MgBeSn2P4 (space group I-4) was studied in MPB, on r²SCAN with the gap of HSE06, where its smallest centre-to-centre separation of a waveguide pair at λ = 1550 nm equals 1204 nm.